Relaxed structures from a DFT study of SiCl2 adsorbed on Si-terminated Mo3Si(110) precovered with 14.8 Si per nm²

They can include metastable forms and reference structures, such as a clean host or a free molecule. Learned potentials proposed many of the starting structures, and made any amorphous part.

A slab (Cl2Mo48Si45), relaxed in rev-vdW-DF2 with the first 32 atoms held:
95
Lattice="11.9807 0 0 -3.9936 11.2955 0 0 0 25" pbc="T T F"
Si 5.99 0 6
Si 9.984 1.412 6
Si 1.997 2.824 6
Si 5.99 4.236 6
Si -1.997 5.648 6
Si 1.997 7.06 6
Si 5.99 8.472 6
Si -1.997 9.884 6
Mo 0.499 0.706 6.865
Mo 3.494 0.706 6.865
Mo -0.499 3.53 6.865
Mo 8.486 3.53 6.865
Mo 4.493 6.354 6.865
Mo 7.488 6.354 6.865
Mo 0.499 9.178 6.865
Mo 3.494 9.178 6.865
Mo 7.987 0.706 7.729
Mo 5.99 2.118 7.729
Mo 3.994 3.53 7.729
Mo 1.997 4.942 7.729
Mo 0 6.354 7.729
Mo -1.997 7.766 7.729
Mo 7.987 9.178 7.729
Mo 5.99 10.589 7.729
Mo 1.498 2.118 8.594
Mo 10.483 2.118 8.594
Mo 6.489 4.942 8.594
Mo 9.485 4.942 8.594
Mo 2.496 7.766 8.594
Mo 5.491 7.766 8.594
Mo -1.498 10.589 8.594
Mo 1.498 10.589 8.594
Si 11.975 0 9.443
Si 3.999 1.395 9.434
Si -0.015 4.226 9.448
Si 3.998 5.643 9.442
Si -0.006 8.489 9.435
Si 3.989 9.881 9.432
Si 7.995 2.825 9.472
Si 7.992 7.051 9.472
Mo 9.437 0.644 10.298
Mo 6.54 0.745 10.322
Mo 5.475 3.504 10.306
Mo 2.538 3.591 10.309
Mo 1.461 6.291 10.287
Mo -1.475 6.409 10.315
Mo -2.545 9.116 10.339
Mo 6.528 9.207 10.308
Mo 1.997 0.693 11.104
Mo 3.981 7.756 11.077
Mo 1.999 9.16 11.137
Mo 0.012 2.123 11.167
Mo 9.964 3.54 11.17
Mo 7.954 4.943 11.198
Mo 5.976 6.366 11.159
Mo 0.013 10.579 11.238
Mo 4.446 2.005 12.05
Mo 0.387 4.857 12.125
Mo -0.392 7.926 12.104
Mo 4.379 10.424 12.147
Mo 7.59 10.667 12.14
Mo 7.608 2.187 12.232
Mo 3.542 5.084 12.25
Mo 8.393 7.664 12.28
Si 9.987 1.24 12.651
Si 2.111 2.923 12.676
Si -1.932 5.782 12.742
Si 1.916 6.974 12.662
Si 5.946 8.527 12.682
Si 6.084 0.118 12.76
Si 5.875 4.096 12.76
Si -2.086 9.806 12.76
Si 0.889 1.053 13.604
Si -0.774 3.15 13.615
Si 3.228 0.514 13.668
Si 5.231 6.335 13.712
Si 2.873 9.019 13.71
Si 8.857 3.81 13.779
Si 0.617 9.754 13.84
Si 7.554 5.823 13.853
Si 0.036 6.487 14.218
Si 5.606 2.16 14.319
Si 8.572 0.458 14.414
Si 7.495 9.271 14.379
Si 2.565 4.279 14.601
Si -1.27 8.446 14.629
Si 3.107 6.603 14.733
Si 4.933 9.437 14.845
Si 11.051 0.283 14.867
Si 7.721 2.399 15.33
Si 0.301 4.423 15.268
Si 8.6 7.44 15.257
Si 4.156 3.148 15.905
Cl 3.264 1.7 17.119
Cl 5.183 4.448 17.176

A slab (Cl2Mo48Si45), relaxed in rev-vdW-DF2 with the first 32 atoms held:
95
Lattice="11.9807 0 0 -3.9936 11.2955 0 0 0 25" pbc="T T F"
Si 5.99 0 6
Si 9.984 1.412 6
Si 1.997 2.824 6
Si 5.99 4.236 6
Si -1.997 5.648 6
Si 1.997 7.06 6
Si 5.99 8.472 6
Si -1.997 9.884 6
Mo 0.499 0.706 6.865
Mo 3.494 0.706 6.865
Mo -0.499 3.53 6.865
Mo 8.486 3.53 6.865
Mo 4.493 6.354 6.865
Mo 7.488 6.354 6.865
Mo 0.499 9.178 6.865
Mo 3.494 9.178 6.865
Mo 7.987 0.706 7.729
Mo 5.99 2.118 7.729
Mo 3.994 3.53 7.729
Mo 1.997 4.942 7.729
Mo 0 6.354 7.729
Mo -1.997 7.766 7.729
Mo 7.987 9.178 7.729
Mo 5.99 10.589 7.729
Mo 1.498 2.118 8.594
Mo 10.483 2.118 8.594
Mo 6.489 4.942 8.594
Mo 9.485 4.942 8.594
Mo 2.496 7.766 8.594
Mo 5.491 7.766 8.594
Mo -1.498 10.589 8.594
Mo 1.498 10.589 8.594
Si 0 0.003 9.445
Si 4.003 1.395 9.438
Si -0.019 4.223 9.448
Si 3.996 5.643 9.435
Si 4.003 9.882 9.423
Si 7.992 2.829 9.478
Si 7.99 7.064 9.46
Si 0.005 8.493 9.464
Mo 9.45 0.664 10.31
Mo 6.532 0.763 10.343
Mo 5.468 3.484 10.309
Mo 2.527 3.579 10.318
Mo 1.458 6.309 10.303
Mo -1.477 6.411 10.296
Mo -2.509 9.126 10.344
Mo 6.55 9.221 10.303
Mo 1.981 0.739 11.084
Mo 5.982 6.369 11.126
Mo 3.958 7.766 11.127
Mo 2.004 9.2 11.108
Mo -0.018 2.123 11.165
Mo 9.954 3.524 11.22
Mo 7.966 4.962 11.163
Mo -0.022 10.611 11.251
Mo 4.386 1.995 12.13
Mo 0.385 4.803 12.109
Mo 3.633 5.062 12.126
Mo 4.394 10.462 12.101
Mo 7.597 10.706 12.143
Mo 8.377 7.691 12.243
Mo -0.389 7.868 12.177
Mo 7.53 2.241 12.297
Si 9.903 1.232 12.735
Si 5.932 4.157 12.731
Si -1.979 5.777 12.693
Si 1.908 6.849 12.732
Si 5.971 8.554 12.657
Si 6.04 0.069 12.756
Si 2.032 2.987 12.755
Si -2.062 9.819 12.763
Si 1.063 0.949 13.597
Si 3.323 8.607 13.598
Si 1.066 9.306 13.599
Si 3.347 0.345 13.733
Si -0.94 3.223 13.719
Si 5.184 6.426 13.699
Si 8.742 3.89 13.812
Si 7.546 5.953 13.919
Si 7.925 0.404 14.318
Si 5.623 2.062 14.347
Si 3.803 3.64 14.349
Si -0.263 6.185 14.303
Si 7.362 9.432 14.396
Si -1.331 8.327 14.603
Si 3.086 5.985 14.721
Si 11.053 0.579 14.768
Si 0.973 4.181 14.798
Si 4.932 9.633 14.93
Si 8.499 7.625 15.296
Si 7.662 2.431 15.411
Si -0.392 10.236 15.662
Cl 1.273 10.206 16.93
Cl -1.901 10.967 16.956

A slab (Cl2Mo48Si45), relaxed in rev-vdW-DF2 with the first 32 atoms held:
95
Lattice="11.9807 0 0 -3.9936 11.2955 0 0 0 25" pbc="T T F"
Si 5.99 0 6
Si 9.984 1.412 6
Si 1.997 2.824 6
Si 5.99 4.236 6
Si -1.997 5.648 6
Si 1.997 7.06 6
Si 5.99 8.472 6
Si -1.997 9.884 6
Mo 0.499 0.706 6.865
Mo 3.494 0.706 6.865
Mo -0.499 3.53 6.865
Mo 8.486 3.53 6.865
Mo 4.493 6.354 6.865
Mo 7.488 6.354 6.865
Mo 0.499 9.178 6.865
Mo 3.494 9.178 6.865
Mo 7.987 0.706 7.729
Mo 5.99 2.118 7.729
Mo 3.994 3.53 7.729
Mo 1.997 4.942 7.729
Mo 0 6.354 7.729
Mo -1.997 7.766 7.729
Mo 7.987 9.178 7.729
Mo 5.99 10.589 7.729
Mo 1.498 2.118 8.594
Mo 10.483 2.118 8.594
Mo 6.489 4.942 8.594
Mo 9.485 4.942 8.594
Mo 2.496 7.766 8.594
Mo 5.491 7.766 8.594
Mo -1.498 10.589 8.594
Mo 1.498 10.589 8.594
Si -0.005 0.016 9.44
Si 7.993 2.831 9.421
Si 0.003 4.231 9.444
Si 7.986 7.051 9.441
Si 0.003 8.486 9.446
Si 3.981 1.395 9.45
Si 3.992 5.649 9.45
Si 3.992 9.883 9.462
Mo 9.447 0.64 10.319
Mo 6.518 0.717 10.315
Mo 5.43 3.472 10.266
Mo 2.531 3.579 10.321
Mo 1.487 6.32 10.335
Mo -1.47 6.4 10.314
Mo -2.524 9.133 10.317
Mo 6.531 9.238 10.284
Mo 1.985 0.673 11.118
Mo 9.983 3.542 11.146
Mo 5.965 6.354 11.15
Mo 3.991 7.782 11.133
Mo 0.001 2.112 11.208
Mo 7.985 4.944 11.192
Mo 2.009 9.19 11.166
Mo 0.027 10.602 11.185
Mo 7.583 2.227 12.035
Mo 4.393 2.012 12.15
Mo 0.386 4.844 12.113
Mo 8.391 7.605 12.122
Mo -0.369 7.862 12.097
Mo 7.608 10.654 12.145
Mo 3.518 5.061 12.241
Mo 4.457 10.463 12.293
Si 5.937 4.073 12.603
Si 6.066 8.558 12.633
Si 9.906 1.321 12.699
Si 2.102 2.884 12.722
Si -1.898 5.82 12.81
Si 2.003 7.01 12.777
Si -2.053 9.689 12.772
Si 6.205 0.262 12.875
Si 2.935 0.471 13.571
Si 8.855 3.821 13.65
Si 7.179 5.888 13.639
Si 0.646 9.701 13.632
Si 0.647 1.183 13.687
Si -0.762 3.211 13.694
Si 4.903 6.564 13.732
Si 2.891 9.063 13.695
Si 1.724 4.621 14.331
Si 0.18 6.483 14.277
Si 7.805 8.938 14.284
Si 7.024 2.522 14.53
Si 4.715 3.247 14.502
Si 5.448 11.231 14.628
Si 4.862 0.873 14.833
Si 8.944 6.908 14.825
Si -0.989 8.49 14.815
Si 5.004 8.836 14.797
Si 7.721 11.034 15.275
Si 3.734 5.207 15.368
Si 8.26 1.308 16.123
Cl 9.608 2.432 17.245
Cl 7.111 0.249 17.499

A slab (Cl2Mo48Si45), relaxed in rev-vdW-DF2 with the first 32 atoms held:
95
Lattice="11.9807 0 0 -3.9936 11.2955 0 0 0 25" pbc="T T F"
Si 5.99 0 6
Si 9.984 1.412 6
Si 1.997 2.824 6
Si 5.99 4.236 6
Si -1.997 5.648 6
Si 1.997 7.06 6
Si 5.99 8.472 6
Si -1.997 9.884 6
Mo 0.499 0.706 6.865
Mo 3.494 0.706 6.865
Mo -0.499 3.53 6.865
Mo 8.486 3.53 6.865
Mo 4.493 6.354 6.865
Mo 7.488 6.354 6.865
Mo 0.499 9.178 6.865
Mo 3.494 9.178 6.865
Mo 7.987 0.706 7.729
Mo 5.99 2.118 7.729
Mo 3.994 3.53 7.729
Mo 1.997 4.942 7.729
Mo 0 6.354 7.729
Mo -1.997 7.766 7.729
Mo 7.987 9.178 7.729
Mo 5.99 10.589 7.729
Mo 1.498 2.118 8.594
Mo 10.483 2.118 8.594
Mo 6.489 4.942 8.594
Mo 9.485 4.942 8.594
Mo 2.496 7.766 8.594
Mo 5.491 7.766 8.594
Mo -1.498 10.589 8.594
Mo 1.498 10.589 8.594
Si 4.001 1.393 9.421
Si -0.009 4.247 9.439
Si 0.002 8.485 9.447
Si 7.986 11.285 9.437
Si 7.987 2.826 9.462
Si 3.999 5.653 9.45
Si 7.983 7.061 9.462
Si 3.997 9.874 9.453
Mo 9.433 0.661 10.294
Mo 6.53 0.766 10.332
Mo 5.475 3.481 10.306
Mo 2.514 3.58 10.314
Mo 1.473 6.302 10.344
Mo -1.479 6.4 10.311
Mo -2.53 9.11 10.33
Mo 6.554 9.227 10.324
Mo 1.988 0.734 11.081
Mo -0.01 2.114 11.081
Mo 6.015 6.378 11.148
Mo 2.002 9.158 11.113
Mo 9.951 3.517 11.156
Mo 7.973 4.947 11.168
Mo 3.987 7.764 11.155
Mo -0.001 10.582 11.252
Mo 4.356 2.017 12.061
Mo 0.39 4.728 12.144
Mo 3.614 5.057 12.124
Mo -0.357 7.785 12.155
Mo 4.409 10.494 12.154
Mo 7.588 10.777 12.181
Mo 7.493 2.205 12.344
Mo 8.421 7.743 12.353
Si 9.937 1.336 12.64
Si 6.092 0.033 12.713
Si 5.913 4.151 12.737
Si -2.019 5.739 12.712
Si 5.983 8.615 12.691
Si -2.06 9.853 12.682
Si 2.036 2.906 12.753
Si 1.927 6.832 12.842
Si 1.248 0.822 13.622
Si -1.189 3.417 13.65
Si 3.077 8.823 13.598
Si 5.011 6.573 13.655
Si 0.769 9.433 13.711
Si 3.561 0.205 13.818
Si 7.334 6.017 13.846
Si 8.461 3.945 13.902
Si 3.902 3.548 14.275
Si 5.475 1.711 14.396
Si -0.377 6.157 14.366
Si -1.58 8.311 14.422
Si 8.523 0.539 14.479
Si 7.348 9.444 14.501
Si 10.997 0.565 14.716
Si 1.082 4.266 14.66
Si 3.099 5.761 14.838
Si 4.88 9.522 14.922
Si 7.464 2.381 15.435
Si 8.407 7.551 15.386
Si 0.05 2.443 15.858
Cl 1.577 1.611 17.052
Cl 10.643 3.172 17.25

A slab (Cl2Mo48Si45), relaxed in rev-vdW-DF2 with the first 32 atoms held:
95
Lattice="11.9807 0 0 -3.9936 11.2955 0 0 0 25" pbc="T T F"
Si 5.99 0 6
Si 9.984 1.412 6
Si 1.997 2.824 6
Si 5.99 4.236 6
Si -1.997 5.648 6
Si 1.997 7.06 6
Si 5.99 8.472 6
Si -1.997 9.884 6
Mo 0.499 0.706 6.865
Mo 3.494 0.706 6.865
Mo -0.499 3.53 6.865
Mo 8.486 3.53 6.865
Mo 4.493 6.354 6.865
Mo 7.488 6.354 6.865
Mo 0.499 9.178 6.865
Mo 3.494 9.178 6.865
Mo 7.987 0.706 7.729
Mo 5.99 2.118 7.729
Mo 3.994 3.53 7.729
Mo 1.997 4.942 7.729
Mo 0 6.354 7.729
Mo -1.997 7.766 7.729
Mo 7.987 9.178 7.729
Mo 5.99 10.589 7.729
Mo 1.498 2.118 8.594
Mo 10.483 2.118 8.594
Mo 6.489 4.942 8.594
Mo 9.485 4.942 8.594
Mo 2.496 7.766 8.594
Mo 5.491 7.766 8.594
Mo -1.498 10.589 8.594
Mo 1.498 10.589 8.594
Si 0.005 0.002 9.447
Si 3.998 1.391 9.434
Si -0.013 4.236 9.441
Si 4.009 5.66 9.444
Si 3.999 9.879 9.442
Si 7.984 2.817 9.454
Si 7.982 7.058 9.47
Si -0.005 8.489 9.451
Mo 9.441 0.665 10.293
Mo 6.519 0.765 10.338
Mo 5.468 3.484 10.3
Mo 2.513 3.58 10.302
Mo 1.461 6.315 10.32
Mo -1.488 6.412 10.298
Mo -2.521 9.121 10.34
Mo 6.551 9.22 10.302
Mo 2.017 0.71 11.106
Mo 0.034 2.102 11.148
Mo 2.013 9.165 11.096
Mo 9.978 3.49 11.155
Mo 7.998 4.912 11.158
Mo 6.027 6.355 11.194
Mo 4 7.764 11.17
Mo 0.015 10.583 11.238
Mo 4.364 2.038 12.095
Mo 0.341 4.814 12.105
Mo 3.596 5.076 12.089
Mo 4.385 10.499 12.122
Mo -0.366 7.863 12.15
Mo 7.589 10.705 12.164
Mo 7.584 2.21 12.274
Mo 8.432 7.671 12.285
Si 9.999 1.296 12.673
Si 5.947 4.11 12.727
Si -1.979 5.726 12.695
Si 5.991 8.646 12.671
Si 6.065 0.098 12.758
Si 2.049 3.037 12.773
Si 1.937 6.877 12.785
Si -2.058 9.802 12.759
Si 0.89 1.102 13.588
Si 3.089 8.845 13.589
Si 3.132 0.41 13.671
Si -1.143 3.408 13.717
Si 4.869 6.674 13.654
Si 0.804 9.531 13.669
Si 7.189 6.022 13.795
Si 8.489 3.998 13.853
Si 4.156 3.646 14.253
Si -0.044 6.254 14.269
Si 8.469 0.619 14.398
Si -1.741 7.937 14.418
Si 7.349 9.439 14.481
Si 5.158 1.464 14.576
Si 0.895 4.088 14.762
Si 3.017 5.712 14.785
Si 11.012 0.493 14.891
Si 4.864 9.617 14.888
Si 7.306 2.443 15.222
Si 8.176 7.452 15.403
Si -0.374 9.345 15.757
Cl 0.922 8.312 17.036
Cl -1.265 10.766 16.995
